Simulation summary

Formula  Symmetry  Case  Theory  Remark  γ_surf [J m-2]
IrV₃  Fm3̄m  (110) slab, 4.2 Å film  r²SCAN  -  2.8
OsK₂CsO₄  I4̄m2  (100) slab, 6.4 Å film  GGA-PBEsol  -  0.3
Sn₂Se₃ (tin sesquiselenide)  Pnma  (010) slab, 4.0 Å film  r²SCAN  -  0.1
Al₅Ni₂Zr  I4/mmm  (100) slab, 4.0 Å film  EAM (force field)  -  1.2
orthorhombic CuSrO₂  -  (100) slab, 7.2 Å film  HSE  doubtful: it includes the strain energy of another functional's geometry  0.9
MoW₅  C2/m  (110) slab, 12.0 Å film  HSE  doubtful: it includes the strain energy of another functional's geometry  4.2
Cu₂RhHf₃  P4/mmm  (110) slab, 9.2 Å film  HSE  doubtful: it includes the strain energy of another functional's geometry  1.7
Ga₃Ni₂Mn  P4/mmm  (101) slab, 10.5 Å film  r²SCAN  -  1.6